Simulation summary

At the r²SCAN level, monoclinic Na₂HoSbS₄ (P2/m, #10) shows an electron effective mass along the b axis of 0.22 mₑ, an effective mass mn* for electrons 2° away from the a axis of 0.49 mₑ and an electron effective mass at 2° from c* of 1.9 mₑ. According to r²SCAN+rVV10, tetragonal CsNaSb (I4/mmm, #139) has an effective mass of conduction electrons within the a–b plane of 0.27 mₑ and an electron effective mass along the c axis of 0.32 mₑ.